At the rev-vdW-DF2 level, TaSn2PtSe8 [P3m1] shows a mean density of states in a window of roughly ±0.4 eV centred on EF of 0.259 states/eV per atom.

According to DFT (PBEsol), Ti2Cr2AlC3 MAX phase has a mean density of states in a window of roughly ±0.4 eV centred on EF of 0.557 states/eV per atom, a near-EF spin polarization of 19.01 % and a highest spin magnetic moment among all atomic sites of 0.910 μ_B.

According to DFT (PBEsol), VW4Ge3 [I4/mcm] (using the VW4Si3 cell parameters) has a mean density of states in a window of roughly ±0.4 eV centred on EF of 0.510 states/eV per atom.

According to r2SCAN+SOC, NbHfPt2Se8 [C2/m] (on the lattice of NbHfPt2S8) has a mean density of states in a window of roughly ±0.4 eV centred on EF of 0.280 states/eV per atom.

At the HSE06 hybrid DFT level, CoSb3Se3S5 [Cm] shows a mean density of states in a window of roughly ±0.4 eV centred on EF of 0.265 states/eV per atom.

According to DFT (PBEsol), MnFe4Pt3Pd4 [Pmmm] (using the MnFe4Pt3Ni4 cell parameters) has a mean density of states in a window of roughly ±0.4 eV centred on EF of 0.970 states/eV per atom, a near-EF spin polarization of -6.21 %, a polycrystalline shear modulus in the Voigt-Reuss-Hill approximation of 134.6 GPa, a Hill-averaged Young's modulus of 356.6 GPa, a highest spin magnetic moment among all atomic sites of 2.894 μ_B and a Poisson's ratio νH in the Hill approximation of 0.325.

According to r2SCAN meta-GGA, Sn2P3O10 [Cm] (remark: doubtful: the average over energy may be far from the value at the Fermi level itself, and can even change the other way) has a mean density of states in a window of roughly ±0.4 eV centred on EF of 0.227 states/eV per atom.

At the r2SCAN meta-GGA level, MnFe4Pt3 [Pm] (-1% biaxial strain parallel to (001)) shows a mean density of states in a window of roughly ±0.4 eV centred on EF of 0.666 states/eV per atom, a highest spin magnetic moment among all atomic sites of 3.812 μ_B, a ΔE vs. the undeformed cell of 2.774 meV/atom and a mean in-plane stress (negative in compression) of -3.240 GPa.

At the WC level, HfCuPb [Pnma] (+2% biaxial strain in the (100) plane, other dimensions held) shows a mean density of states in a window of roughly ±0.4 eV centred on EF of 0.542 states/eV per atom.

According to DFT (PBEsol), AlB2P3 [P63mc] has a mean density of states in a window of roughly ±0.4 eV centred on EF of 0.117 states/eV per atom.

According to AM05, CoAg2Cu3Sn6 [P3m1] has a mean density of states in a window of roughly ±0.4 eV centred on EF of 0.428 states/eV per atom.

At the HSEsol+SOC level, Pd6CuAuIn2 [P-1] shows a mean density of states in a window of roughly ±0.4 eV centred on EF of 0.282 states/eV per atom.